Computed values

hexagonal ordered Hf0.5Zr0.5 [P-6m2], (11-20) facet, 12.9 Å film
functional: DFT (LDA)
theoretical band gap: 0.00 eV